DFT results

formula & case & functional & remark & result \\
\hline
the aqueous cleavage of the Si-N bond of SiF3-NHSiH3 (a cluster model of silicon nitride) by water (helped by NH3) & 3 further explicit waters, etchant at 1 mol/L, an alternative to the lowest path found, associative path & PBE0-D3(BJ)/SMD//B3LYP-D4 & this method missed its lab check; the vibrations don't confirm a saddle; ωB97M-V's Si-N barriers are far below those from measured etch rates & Gibbs free energy of activation ΔG‡ at 25 °C for the greatest climb from the reactants or any previously reached minimum 30.0 kJ mol⁻¹ \\
Ge–O bond scission in Ge(OH)$_3$-OGe(OH)$_3$, a molecular model of GeO$_2$, via acidic hydrolysis with H$_3$O⁺ in water & associative pathway, 3 additional explicit waters, etchant concentration 1 mol/L & PBE0-D3(BJ)/SMD//B3LYP-D4 & this method missed its lab check; probably too high, as the hydronium must stay beside the bond & Gibbs free energy of activation ΔG‡ at 25 °C for the greatest climb from the reactants or any previously reached minimum 52.9 kJ mol⁻¹; log10 of the per-bond transition state theory rate in s⁻¹ at 25 °C in 1 M etchant 3.5 \\
Si-O bond breaking by HF (aqueous, SiO_xN_y cluster model Si(NH$_2$)(OH)$_2$-OSiH$_3$) & associative pathway, 3 additional explicit waters, etchant concentration 1 mol/L & PBE0-D3(BJ)/SMD//B3LYP-D4 & this method missed its lab check; probably overstates the barrier, as another protonated group would leave first & Gibbs free energy of activation ΔG‡ at 25 °C for the greatest climb from the reactants or any previously reached minimum 73.9 kJ mol⁻¹; log10 of the per-bond transition state theory rate in s⁻¹ at 25 °C in 1 M etchant -0.1 \\
Si-N cleavage reaction in silicon nitride wet etching by aqueous HF$_2$⁻ (model cluster Si(NH$_2$)$_3$-N(SiH$_3$)$_2$) & associative pathway, 3 additional explicit waters, etchant concentration 1 mol/L & PBE0-D3(BJ)/SMD//B3LYP-D4 & this method missed its lab check; probably overstates the barrier, as another protonated group would leave first; ωB97M-V's Si-N barriers are far below those from measured etch rates & Gibbs free energy of activation ΔG‡ at 25 °C for the greatest climb from the reactants or any previously reached minimum 81.1 kJ mol⁻¹; log10 of the per-bond transition state theory rate in s⁻¹ at 25 °C in 1 M etchant -1.4 \\
water attack on cluster-modeled GeSn (GeF$_3$-SnH$_3$) with Ge-Sn bond rupture in aqueous solution & alt. to lowest path found, associative mechanism, pure H₂O, 3 additional explicit H₂O & ωB97M-V/SMD//B3LYP-D4 & this method missed its lab check & Gibbs free energy of activation ΔG‡ at 25 °C for the greatest climb from the reactants or any previously reached minimum 176.7 kJ mol⁻¹ \\
the aqueous cleavage of the Si-Cl bond of SiH3-Cl by acid hydrolysis with H3O⁺ & 3 further explicit waters, etchant at 1 mol/L, associative path & LC-ωPBE-D3(BJ)/SMD//B3LYP-D4 & this method missed its lab check; probably too high, as the hydronium must stay beside the bond & Gibbs free energy of activation ΔG‡ at 25 °C for the greatest climb from the reactants or any previously reached minimum 66.7 kJ mol⁻¹; log10 of the per-bond transition state theory rate in s⁻¹ at 25 °C in 1 M etchant 1.1 \\
the aqueous cleavage of the Si-O bond of Si(OSiH3)2(SiH3)-OSiH3 (a cluster model of silicon's native oxide) by water & 3 further explicit waters, in pure water, associative path & LC-ωPBE-D3(BJ)/SMD//B3LYP-D4 & this method missed its lab check & Gibbs free energy of activation ΔG‡ at 25 °C for the greatest climb from the reactants or any previously reached minimum 94.5 kJ mol⁻¹; decadic logarithm of the Eyring–Polanyi rate per bond in s⁻¹ at 25 °C in neat water -3.8 \\
the aqueous cleavage of the Si-C bond of Si(CH3)3-CH3 (a cluster model of a low-k organosilicate) by F⁻ & 3 further explicit waters, etchant at 1 mol/L, direct path with no adduct & r2SCAN-D4/SMD//B3LYP-D4 & this method missed its lab check; B3LYP-D4 and ωB97M-V disagree, so the saddle may be misplaced & Gibbs free energy of activation ΔG‡ at 25 °C for the greatest climb from the reactants or any previously reached minimum 187.3 kJ mol⁻¹; log10 of the per-bond transition state theory rate in s⁻¹ at 25 °C in 1 M etchant -20.0 \\
breaking of the Si–O bond in the SiO$_2$ model compound Si(OH)$_3$-OSi(OH)$_3$ by the HO$_2$⁻ ion (its O–O bond remaining unbroken) under aqueous conditions & associative pathway, 3 additional explicit waters, etchant concentration 1 mol/L & ωB97M-V/C-PCM//B3LYP-D4 & this method missed its lab check & Gibbs free energy of activation ΔG‡ at 25 °C for the greatest climb from the reactants or any previously reached minimum 58.4 kJ mol⁻¹; log10 of the per-bond transition state theory rate in s⁻¹ at 25 °C in 1 M etchant 2.6 \\
the aqueous cleavage of the Si-H bond of Si(GeH3)2(OH)-H (a cluster model of SiGe) by HF2⁻ & 3 further explicit waters, etchant at 1 mol/L, associative path & ωB97M-V/SMD//B3LYP-D4 & this method missed its lab check & Gibbs free energy of activation ΔG‡ at 25 °C for the greatest climb from the reactants or any previously reached minimum 72.7 kJ mol⁻¹; log10 of the per-bond transition state theory rate in s⁻¹ at 25 °C in 1 M etchant 0.1; base-10 logarithm of the second-order rate constant per bond in L/(mol·s) from the Eyring equation at 25 °C and infinite dilution 0.1 \\
splitting of the Si–F bond in SiH(SiH$_3$)$_2$–F (a cluster mimicking Si after halogen-based etching) by molecular water under aqueous conditions & associative pathway in pure water, 3 extra explicit H2O & PBE0-D3(BJ)/SMD//B3LYP-D4 & this method missed its lab check & Gibbs free energy of activation ΔG‡ at 25 °C for the greatest climb from the reactants or any previously reached minimum 64.2 kJ mol⁻¹; decadic logarithm of the Eyring–Polanyi rate per bond in s⁻¹ at 25 °C in neat water 1.6 \\
cleavage of the Hf-N bond by aqueous F⁻ in the Hf(OH)$_3$-NHHf(OH)$_3$ cluster model of an oxidized Hf nitride surface & with 3 extra explicit water molecules and 1 M etchant, route where the new group first attaches to the metal & ωB97M-V/SMD//B3LYP-D4 & this method missed its lab check; the metal has fewer neighbors than in many solids, so may react far more easily than its film; the metal may hold too few waters; ωB97M-V's barriers on metals are below measured ones; forms with a further bridge, which can be much lower, were left out & Gibbs free energy of activation ΔG‡ at 25 °C for the greatest climb from the reactants or any previously reached minimum 87.0 kJ mol⁻¹; log10 of the per-bond transition state theory rate in s⁻¹ at 25 °C in 1 M etchant -2.4 \\